DFT results

a (110)-oriented orthorhombic lead(II) chloride surface (5.4 Å slab) was studied in hybrid DFT (HSE06), where its computed bandgap energy equals 4.73 eV. As measured, bulk PbCl2 (orthorhombic, Pnma) has a band gap of 4.88 eV (298 K).

Within LC-ωPBE, Zn8S2TeSe5 in Pm is found to have a computed bandgap energy of 6.76 eV.